Simulation summary

We ran r2SCAN+U on V2AuO6 (Ibam) and found that its number of 5d electrons per gold atom in filled states is 9.1, its band center ε_5d − E_VBM of occupied Au states is -3.83 eV, its number of 3d electrons per vanadium atom in filled states is 2.9, its band center ε_3d − E_VBM of occupied V states is -4.69 eV, its number of 2p electrons per oxygen atom in filled states is 4.8 and its band center ε_2p − E_VBM of occupied O states is -3.95 eV.
When AlZnAg4 (Cmmm) is calculated with r2SCAN meta-GGA, the number of 4d electrons per silver atom in filled states is 9.8, the DOS-weighted average of E − EF over occupied Ag 4d states is -5.36 eV, the number of 3d electrons per zinc atom in filled states is 10, the DOS-weighted average of E − EF over occupied Zn 3d states is -7.91 eV, the number of 3p electrons per aluminum atom in filled states is 2.9 and the DOS-weighted average of E − EF over occupied Al 3p states is -3.63 eV.
We ran r2SCAN meta-GGA on ZrMg5 (P-1) and found that its number of 4d electrons per zirconium atom in filled states is 3.7 and its DOS-weighted average of E − EF over occupied Zr 4d states is -1.18 eV.
We ran r2SCAN meta-GGA on BiSbTeO6 (P-31c) and found that its number of 6s electrons per bismuth atom in filled states is 1.9, its band center ε_6s − E_VBM of occupied Bi states is -9.59 eV, its number of 6p electrons per bismuth atom in filled states is 1.2, its band center ε_6p − E_VBM of occupied Bi states is -5.17 eV, its number of 5s electrons per antimony atom in filled states is 0.7 and its band center ε_5s − E_VBM of occupied Sb states is -9.38 eV.
We ran r2SCAN meta-GGA on SnYb (P4/mmm) and found that its number of 5d electrons per ytterbium atom in filled states is 1.8, its DOS-weighted average of E − EF over occupied Yb 5d states is -3.47 eV, its number of 4f electrons per ytterbium atom in filled states is 13.8, its DOS-weighted average of E − EF over occupied Yb 4f states is -0.50 eV, its number of 5s electrons per tin atom in filled states is 1.2 and its DOS-weighted average of E − EF over occupied Sn 5s states is -7.43 eV.
When La2MgCoSn (P4/mmm) is calculated with r2SCAN meta-GGA, the number of 5d electrons per lanthanum atom in filled states is 2.4, the DOS-weighted average of E − EF over occupied La 5d states is -1.99 eV, the number of 4f electrons per lanthanum atom in filled states is 0.2, the DOS-weighted average of E − EF over occupied La 4f states is -1.24 eV, the number of 3d electrons per cobalt atom in filled states is 8.1 and the DOS-weighted average of E − EF over occupied Co 3d states is -1.78 eV.
We ran r2SCAN+U on Cu2NiMn3P6O24 (P1) and found that its number of 3p electrons per phosphorus atom in filled states is 1.0, its band center ε_3p − E_VBM of occupied P states is -5.61 eV, its number of 2p electrons per oxygen atom in filled states is 5.0 and its band center ε_2p − E_VBM of occupied O states is -3.48 eV.
When Li2MnI5 (Cm) is calculated with r2SCAN+U+rVV10, the number of 3d electrons per manganese atom in filled states is 5.3, the band center ε_3d − E_VBM of occupied Mn states is -4.08 eV, the number of 5p electrons per iodine atom in filled states is 5.5 and the band center ε_5p − E_VBM of occupied I states is -1.62 eV.
When CuBa2As2 (C2/m) is calculated with r2SCAN+rVV10, the number of 4p electrons per arsenic atom in filled states is 4.6 and the DOS-weighted average of E − EF over occupied As 4p states is -2.56 eV.
We ran r2SCAN meta-GGA on Ni2HfYAs2 (P63/mmc) and found that its number of 4d electrons per yttrium atom in filled states is 2.2, its number of 5d electrons per hafnium atom in filled states is 3.1, its DOS-weighted average of E − EF over occupied Hf 5d states is -3.02 eV, its number of 3d electrons per nickel atom in filled states is 8.9, its DOS-weighted average of E − EF over occupied Ni 3d states is -2.17 eV and its number of 4s electrons per arsenic atom in filled states is 1.5.
When Ir12Sr2Si7 (P-3) is calculated with r2SCAN meta-GGA, the number of 5d electrons per iridium atom in filled states is 8.1, the DOS-weighted average of E − EF over occupied Ir 5d states is -3.10 eV, the number of 3p electrons per silicon atom in filled states is 2.8 and the DOS-weighted average of E − EF over occupied Si 3p states is -4.59 eV.
When GaCo4Fe2Si (R-3m) is calculated with r2SCAN meta-GGA, the number of 4p electrons per gallium atom in filled states is 2.8, the DOS-weighted average of E − EF over occupied Ga 4p states is -4.25 eV, the number of 3p electrons per silicon atom in filled states is 3.3 and the DOS-weighted average of E − EF over occupied Si 3p states is -4.90 eV.